Calculated properties

the reactant adduct in the vapor-phase ligand-exchange step SiH2I2 + AlH3 → SiH3I + AlH2I (S = 0) was studied in r2SCAN-D4//ωB97X-D3(BJ) (remark: not checked against measurements), where its enthalpy at 298 K relative to the separated reactants equals -36.5 kJ/mol.
the post-reaction complex of the ligand exchange SnCl4 + Al(CH3)3 → Sn(CH3)Cl3 + Al(CH3)2Cl in the gas phase (S = 0) was studied in PW6B95-D3(BJ)//ωB97X-D3(BJ) (remark: not checked against measurements), where its enthalpy at 298 K relative to the separated reactants equals -158.8 kJ/mol.
Within r2SCAN-D4//ωB97X-D3(BJ), an intermediate species in the vapor-phase ligand exchange of TaF5 with AlCl3 producing TaClF4 and AlCl2F (S = 0, new bonds formed and old bonds not yet broken) (remark: not checked against measurements) is found to have an enthalpy at 298 K relative to the separated reactants of -126.3 kJ/mol.
the reactant complex of the gas-phase reaction C6H5NH2 + Si(OH)3(Si(OH)3) → SiH(OH)3 + Si(OH)3(NHC6H5) (singlet; second reactant: a molecular model of an oxygen vacancy, which is an Si-Si bond; surface modeled: silica) was studied in PBE0-D3(BJ)//ωB97X-D3(BJ) (remark: not checked against measurements), where its enthalpy at 298 K relative to the separated reactants equals -45.7 kJ/mol.
Within PW6B95-D3(BJ)//ωB97X-D3(BJ), the product complex of the gas-phase reaction Ru(C2H5)Cp(CO)2 + Si(NH2)4 → Ru(NH2)Cp(CO)2 + Si(NH2)3(CH2CH3) (singlet; second reactant: a molecular model of an amino group; surface modeled: silicon nitride) (remark: not checked against measurements) is found to have an enthalpy at 298 K relative to the separated reactants of 66.3 kJ/mol.
Within PBE0-D3(BJ)//ωB97X-D3(BJ), the product complex of the gas-phase reaction CH3CH2OH + Si(OH)3(Si(OH)3) → SiH(OH)3 + Si(OH)3(OCH2CH3) (singlet; second reactant: a molecular model of an oxygen vacancy, which is an Si-Si bond; surface modeled: silica) (remark: not checked against measurements) is found to have an enthalpy at 298 K relative to the separated reactants of -175.3 kJ/mol.
the reactant complex (RC) of the oxidative addition Ru(CO)3(g) + H2O(g) → RuH(OH)(CO)3(g) (S = 0) was studied in PW6B95-D3(BJ)//ωB97X-D3(BJ) (remark: not checked against measurements), where its enthalpy at 298 K relative to the separated reactants equals -88.6 kJ/mol.
Within ωB97M-V//ωB97X-D3(BJ), the reactant adduct in the vapor-phase ligand-exchange step SnCl2 + Zn(C2H5)2 → Sn(C2H5)Cl + Zn(C2H5)Cl (S = 0) (remark: not checked against measurements) is found to have an enthalpy at 298 K relative to the separated reactants of -38.3 kJ/mol.